First-principles data

When an interstitial H atom in ordered Mg0.5Zn0.5O [Pmc2_1] (ordered alloy) is calculated with DFT-r2SCAN, the minimum H–O interatomic distance in charge state +1 is 0.96 Å and the minimum H–Zn interatomic distance in charge state -1 is 1.74 Å.